First-principles data

We ran PBE+D3 on CGeSiSn in P3m1 and found that its near-Fermi-level density of states (DOS, window half-width ≈ 0.4 eV) is 0.062 states/eV per atom.

When C7Ta5Zr2 in C2/m is calculated with PBE, the near-Fermi-level density of states (DOS, window half-width ≈ 0.4 eV) is 0.292 states/eV per atom.

When a neutral vacancy on the selenium sublattice in NbS2Se2W in P-6m2 (24-atom cell) is calculated with r2SCAN+D3(BJ) (remark: doubtful: the cells may differ in a second way, such as a distortion that only some of them made, so their differences needn't come from the stated change), the near-Fermi-level density of states (DOS, window half-width ≈ 0.4 eV) is 0.398 states/eV per atom.

We ran PBEsol on ordered In0.5Ga0.5P in R-3m and found that its near-Fermi-level density of states (DOS, window half-width ≈ 0.4 eV) is 0.486 states/eV per atom.

When niobium-site tantalum in WC-type NNb (12.5% Ta) is calculated with PBE, the near-Fermi-level density of states (DOS, window half-width ≈ 0.4 eV) is 0.118 states/eV per atom.

When SeZn in Fm-3m is calculated with r²SCAN (remark: doubtful), the near-Fermi-level density of states (DOS, window half-width ≈ 0.4 eV) is 0.161 states/eV per atom.

We ran rev-vdW-DF2 on tin-site arsenic (3-fold site) in CPtSiSn in R3m (12.5% As) and found that its near-Fermi-level density of states (DOS, window half-width ≈ 0.4 eV) is 0.252 states/eV per atom.

We ran r2SCAN+rVV10 on MoS8TaW2 in P1 (remark: doubtful) and found that its near-Fermi-level density of states (DOS, window half-width ≈ 0.4 eV) is 0.230 states/eV per atom.

We ran LDA on nitrogen-site oxygen in CHfNNb in R3m (1 in 7) and found that its near-Fermi-level density of states (DOS, window half-width ≈ 0.4 eV) is 0.318 states/eV per atom.

We ran r²SCAN on oxygen-site chlorine in CIn2La6O in P4/mmm (1 in 4) and found that its near-Fermi-level density of states (DOS, window half-width ≈ 0.4 eV) is 0.570 states/eV per atom.

When HgIn in R-3m (under +2.4% of biaxial strain in the (0001) plane) is calculated with PBEsol, the near-Fermi-level density of states (DOS, window half-width ≈ 0.4 eV) is 0.426 states/eV per atom.

We ran PBEsol on BaPd2PSb in P4mm (remark: doubtful) and found that its near-Fermi-level density of states (DOS, window half-width ≈ 0.4 eV) is 0.427 states/eV per atom.

We ran PBE on a neutral vacancy on the silicon sublattice in B20 NiSi in P2_13 (32-atom cell) and found that its near-Fermi-level density of states (DOS, window half-width ≈ 0.4 eV) is 0.364 states/eV per atom.

We ran PBE+D3(BJ) on a neutral vacancy on the selenium sublattice (site 1 of 2) in ordered HfS0.5SeTe0.5 in Pm (24-atom cell) and found that its near-Fermi-level density of states (DOS, window half-width ≈ 0.4 eV) is 0.317 states/eV per atom.

When Ga5Pd in I4/mcm is calculated with rSCAN (remark: doubtful), the near-Fermi-level density of states (DOS, window half-width ≈ 0.4 eV) is 0.219 states/eV per atom.

We ran rev-vdW-DF2 on Cd3S2Se in P-3m1 and found that its near-Fermi-level density of states (DOS, window half-width ≈ 0.4 eV) is 0.243 states/eV per atom.

When rock-salt HfC in Fm-3m is calculated with AM05, the near-Fermi-level density of states (DOS, window half-width ≈ 0.4 eV) is 0.136 states/eV per atom.

We ran PBEsol on neutral antisite aluminum on the tantalum sublattice in AlTa in P4/mmm (32-atom cell) and found that its near-Fermi-level density of states (DOS, window half-width ≈ 0.4 eV) is 0.452 states/eV per atom.

When tantalum-site titanium in ordered Ta0.5Nb0.5C in P4/mmm (25% Ti) is calculated with r²SCAN, the near-Fermi-level density of states (DOS, window half-width ≈ 0.4 eV) is 0.329 states/eV per atom.

We ran PBE on Ba2O6TiV in P4/mmm and found that its near-Fermi-level density of states (DOS, window half-width ≈ 0.4 eV) is 0.240 states/eV per atom and its spin polarization near the Fermi level is 71.93 %.

When platinum-site gold in A15 Mo3Pt in Pm-3n (25% Au) is calculated with TPSS, the near-Fermi-level density of states (DOS, window half-width ≈ 0.4 eV) is 0.900 states/eV per atom.

We ran PBEsol on La2S3Sc in Immm and found that its near-Fermi-level density of states (DOS, window half-width ≈ 0.4 eV) is 0.554 states/eV per atom, its intraband plasma frequency ωp (isotropic average) is 5.422 eV, its orientation-averaged ρλ product is 11.36 10⁻¹⁶ Ω m² and its enthalpy of mixing ΔH_mix from the Fm-3m end members LaS and ScS is 73.92 meV atom⁻¹.

When a two-dimensional crystal of NbSTe is calculated with LDA, the near-Fermi-level density of states (DOS, window half-width ≈ 0.4 eV) is 0.624 states/eV per atom.

When carbon-site oxygen in rock-salt CZr in Fm-3m (1 in 16) is calculated with rVV10, the near-Fermi-level density of states (DOS, window half-width ≈ 0.4 eV) is 0.188 states/eV per atom.

We ran r²SCAN on nitrogen-site oxygen (next to 4 In and 2 Y) in In3N4Y in Pm-3m (1 in 16) and found that its near-Fermi-level density of states (DOS, window half-width ≈ 0.4 eV) is 0.048 states/eV per atom.

When a neutral interstitial copper atom in CSi5 in I-4m2 (30-atom cell) is calculated with PBEsol, the near-Fermi-level density of states (DOS, window half-width ≈ 0.4 eV) is 0.160 states/eV per atom.

We ran r²SCAN on Bi3Fe3S8 in R-3m and found that its near-Fermi-level density of states (DOS, window half-width ≈ 0.4 eV) is 0.438 states/eV per atom, its spin polarization near the Fermi level is -87.31 % and its maximum spin magnetic moment on a single atom is 3.614 μ_B.

We ran PBE+D3(BJ) on selenium-site sulfur in Se2Ta in P6_3/mmc (1 in 16) (remark: doubtful) and found that its near-Fermi-level density of states (DOS, window half-width ≈ 0.4 eV) is 0.636 states/eV per atom.

When an antimony substitutional in Bi-I (12.5% Sb) is calculated with PBEsol (remark: doubtful), the near-Fermi-level density of states (DOS, window half-width ≈ 0.4 eV) is 0.243 states/eV per atom.

We ran rSCAN on Al2CoZr6 in P-62m and found that its near-Fermi-level density of states (DOS, window half-width ≈ 0.4 eV) is 0.966 states/eV per atom.

We ran PBE on Au3Ag5 in P-6m2 and found that its near-Fermi-level density of states (DOS, window half-width ≈ 0.4 eV) is 0.302 states/eV per atom.

When neutral antisite tungsten on the tantalum sublattice in C3NbTaW in I4mm (30-atom cell) is calculated with PBEsol, the near-Fermi-level density of states (DOS, window half-width ≈ 0.4 eV) is 0.380 states/eV per atom.